Simulation summary

Calculations on an O atom (bonded to 2 Al at 1.76 to 1.78 Å with an angle of 127°; 4.8 Å from the defect's centre; 1.0 Å into the amorphous Al2O3 from the interface) at an O vacancy (charge 0; 1.0 Å into the amorphous Al2O3 from the interface) in a stack of β-phase Ga₂O₃(2̄01) with an amorphous Al₂O₃ overlayer with HSE06 ΔSCF (remark: atoms' shifts narrowly missed their lab check; one small model of the interface; the glass has partly ordered; includes this model's interface dipole) yield a shift in O 1s binding energy relative to the average O 1s line in pristine β-Ga₂O₃ of -0.16 eV. With r²SCAN+rVV10//rev-vdW-DF2, we obtain for the transfer of one chlorine atom from Al(CH₃)₂Cl* to the surface, leaving Al(CH₃)₂*, on Al/Sc-terminated Al₃Sc(111) with Sc preadsorbed at an areal density of 10.3 nm⁻² (periodic surface cell of 1.16 square nanometres) (remark: the same calculation in rev-vdW-DF2 missed its lab check on clean surfaces' barriers; may include the slab's own magnetism; no saddle was found on the path) a barrier along the proposed path, relative to the gas-phase reactant of -3.02 eV. Calculations on a metal with a share of the trapped electrons at interstitial H (charge -1; with two electrons trapped on metals) in amorphous In-Ga-O with In:Ga = 1:2 with DFT (r2SCAN) (remark: such values missed their lab check, which had only other elements; a learned potential made the glass; some sites may ionize in a larger cell; some sites aren't minima in HSE06; most sites include a lasting rearrangement of the glass; most sites are probably less stable than at charge +1) yield a mean abs(C_Q) of ¹¹⁵In bonded to 5 O (10 sites) of 249 MHz. With DFT (r2SCAN), we obtain for Mo diffusion along the coincidence interface of Cu(111) with β-Si3N4(0001) (matched at 9:1 surface cells, rotated by 0°, Si3N4 strained by -0.3% and -0.3%) (remark: this method missed its lab check; an idealized interface) a total activation energy for diffusion along [1̄01] of 1.63 eV, a total activation energy for diffusion along [12̄1] of 1.63 eV, a change in diffusion activation energy from bulk to boundary (direction of lowest activation energy) of -0.34 eV and a lowest grain-boundary diffusion activation energy relative to bulk, including the segregation energy of -0.97 eV. With r²SCAN ΔSCF on r²SCAN+rVV10 geometries, we obtain for a Cl atom (bonded to Si, and to W of the surface) of intact adsorbed SiH2Cl2 on bare W(110) surface (surface concentration Γ = 0.88 nm⁻²) (remark: not checked against measurements; at best metastable, as a reacted form is lower) a ΔBE(Cl 2p3/2) vs. Cl bonded to Si in SiH₂Cl₂(g) (adsorbate-free surface work function Φ added) of -2.65 eV, a Cl 2p3/2 BE shift, initial-state part (adsorbate-free surface WF added, reference: Cl bonded to Si in gas-phase SiH₂Cl₂) of 0.44 eV and a Cl 2p3/2 BE shift due to final-state effects, referenced to Cl bound to Si in SiH₂Cl₂ vapor (WF of the adsorbate-free surface added to the BE) of -3.09 eV. Calculations on the O-O pair (Oᵢ–Oᵢ) in cubic O₃Y₂ (charge 0, C1 symmetry, atom: the defect's O with the longer distance to its nearest O, with 1 O and 3 Y as neighbours) with DFT (r2SCAN) yield a largest eigenvalue of the on-site force-constant matrix (all other atoms held fixed) of 27.3 eV/Å², a middle eigenvalue of the on-site force-constant matrix with all other atoms held fixed of 13.7 eV/Å² and an on-site IFC (softest axis, other atoms fixed) of 5.43 eV/Å². Calculations on the reaction Zr* + F* + H(Me2amd)(g) → Zr(Me2amd)* + HF(g) (Me2amd = N,N'-dimethylacetamidinate) at a top Zr atom (originally bonded to 6 F; already out on the surface, 6.4 Å from its lattice site) on fluorinated (1̄11)-oriented slab of monoclinic ZrO₂ with 18.0 × 10¹⁴ fluorine atoms per cm² (rebuilt surface structure, A_cell = 1.33 nm²) with rev-vdW-DF2//r²SCAN+rVV10 (remark: not checked against measurements; includes a rearrangement of the surface; the surface has many rebuilt forms, and lower ones may exist; the surface is metastable, as it has a lower form) yield a ligand uptake energy (negative = exothermic) of -0.04 eV. Calculations on the N-Al pair (N_Ge–Al_Ge) in diamond-cubic Ge (at the measured lattice, charge -1, spin 1/2, about Cs symmetry, nucleus: Ge with 4 Ge at 2.45 Å, 6.2 Å from the atom with the most spin, mean of 2 alike) with hybrid DFT (HSE06) (remark: this charge is never the stable one) yield a net spin within the atom's Voronoi cell of 0.021 electrons, a s-projected spin magnetization within the atom's PAW sphere of 0.003 electrons and a PAW-sphere p spin population of the atom of 0.009 electrons. Calculations on an In atom (bonded to 6 O; 3.14 Å from the defect) at interstitial H (charge +1; as a hydroxyl; nearest metals Ga at 2.5 Å, In at 2.7 Å, In at 2.8 Å, Ga at 3.1 Å and In at 3.1 Å) in amorphous In-Ga-O with In:Ga = 2:1 with DFT (r2SCAN) (remark: not checked against measurements; a learned potential made the glass; includes a lasting rearrangement of the glass; without the cell's charged background, about 0.2 eV higher per unit of positive charge; with the core hole its sign may differ) yield an initial-state In 1s core-level shift (CLS) from the mean In binding energy in the defect-free film of -0.01 eV and an initial-state indium 1s core-electron binding energy minus that of the same atom without the defect of 0.08 eV. With r²SCAN on PBEsol geometries, we obtain for Ti₄₈Si₁₂C₄₀ (amorphous) (formed by rapid cooling of the melt) (remark: some light atoms bonded to each other; a learned potential made the glass) a rough Ti-derived fraction of the atom-projected DOS at the Fermi level of 90 %, a rough Si-derived fraction of the atom-projected DOS at the Fermi level of 2 % and a rough C-derived fraction of the atom-projected DOS at the Fermi level of 7 %. With hybrid DFT (HSE06), we obtain for the Y-W pair (Y_Hf–W_Hf) in monoclinic HfO₂ [P2₁/c, monoclinic] (ground-state configuration in each charge state) (remark: the supercell may bias an open shell's anisotropy; not checked against measurements) a thermodynamic transition level ε(0/-1) relative to the valence band maximum at a hydrostatic volumetric strain of -1.5% of 3.768 eV, a thermodynamic transition level ε(0/-1) relative to the valence band maximum at a hydrostatic volumetric strain of +1.5% of 3.675 eV, a CTL (0/-1) referenced to the valence band edge, -2% in-plane biaxial strain on (001) of 3.906 eV, a CTL (0/-1) referenced to the valence band edge, +2% in-plane biaxial strain on (001) of 3.580 eV, a CTL (0/-1) referenced to the valence band edge at -1% strain, uniaxial loading along [100] of 3.768 eV and a CTL (0/-1) referenced to the valence band edge at +1% strain, uniaxial loading along [100] of 3.656 eV. Calculations on a free-standing (001) slab, 0.57 nm thick, of PTa [I4₁md, tetragonal] (thickness: 4 atomic layers, termination: asymmetric (Ta on top), adsorbate: Cl (ordered, top side only), coverage: 9 atoms/nm²) with DFT (r2SCAN) yield an adsorption height of Cl relative to the highest film atom of 1.88 Å and a d_min(Cl_ads–Ta) of 2.51 Å. With r²SCAN+rVV10 on rescaled r²SCAN geometries, we obtain for the V_Si–B complex in Si₂Ta [P6₂22, hexagonal] (remark: not checked against measurements) a log10 of the vacancy-to-host-atom ratio at which half of the boron is trapped at 100 °C of -31.8, a log10 of the vacancy-to-host-atom ratio at which half of the boron is trapped at 400 °C of -18.3 and a log10 of the vacancy-to-host-atom ratio at which half of the boron is trapped at 800 °C of -12.0. Calculations on the reaction N2H4 → NH2* + NH2* (dissociative adsorption) on bare Au(111) surface (1.16 nm² simulation cell) with RPBE//r²SCAN+rVV10 (remark: not checked against measurements) yield an adsorption energy before reaction (negative if bound) of -0.08 eV, a ΔE_rxn from the separated reactants to the product of 1.49 eV and an energy of the product at the best site found, relative to the separated reactants of 0.82 eV. Calculations on a C vacancy near the interface of nitrided SiO2 on the polar faces of 4H-SiC (0.8 Å into the 4H-SiC from interface 2, the C face, (000-1), of 4H-SiC against nitrided SiO2, at a site bonded to 1 O + 3 Si) with HISS (remark: one site in one model; shallow levels aren't counted; the defect moves or rebonds away from this site) yield a q(EF = E_VBM), 4H-SiC of 2 e and a q(EF = EC), 4H-SiC of 0.00 e. Calculations on C on Al's site next to La on Al's site in alpha-Al2O3 [R-3c] (charge 0, spin 1/2, about C1 symmetry, nucleus: La with 10 O at 2.11 to 2.97 Å, part of the defect, 3.17 Å from the atom with the most spin) with r²SCAN on HSE06 geometries yield a net spin within the atom's Voronoi cell of 0.005 electrons.